crystal, case, method, remark, "binding energy of the W 4f7/2 photoemission line (zero at the Fermi level, calibrated using one measured line) [eV]", ΔBE(W 4f7/2) vs. the substrate peak [eV]
clean W(110), "surface W atom (bonded to H and 10 W, and to C and Pt of the adsorbate; 0.1 Å above the adsorbate-free surface's top heavy atom) beside intact adsorbed Pt(MeCp)Me3, coverage = 0.88/nm2", RPBE ΔSCF on r²SCAN+rVV10 geometries, "its lab check passed, but had no case like this; partly dissociated, with a bond stretched by over 18%; at best metastable, as a reacted form is lower", 31.41, 0.02